Computed values

Within LDA (VWN), IrAg7 in Fm-3m (P = 6 GPa) is found to have a D(E) averaged from about 0.2 eV below to about 0.2 eV above E_F of 0.415 states/eV per atom.
W8Re in I4/mmm was studied in LDA, where its volume equals 15 Å³/atom.
Sc2CrCo9 in P4/mmm was studied in mBEEF (remark: doubtful), where its net magnetic moment μ equals 0.7 μB/atom.
Within LDA, IrPd4Zn5 in P4/mmm is found to have a calculated band gap of 0.0 eV.